HfFe in P-6m2 | MACE-MPA-0 (machine-learned potential) | elastic tensor component C11 52.62 GPa | elastic tensor component C12 135.2 GPa | elastic tensor component C13 74.44 GPa | elastic tensor component C33 166.2 GPa | elastic tensor component C44 41.02 GPa | highest Γ-point phonon frequency of the simulation cell 157.0 cm^-1
ferric niobate (FeNbO₄) in Cmmm, (001) in-plane biaxial strain of -1% | CHGNet 0.3.0 (machine-learned potential) (remark: not the ground state) | E(ε) − E(0) 1.986 meV atom⁻¹ | mean in-plane stress σ∥ (positive = tensile) -2.792 GPa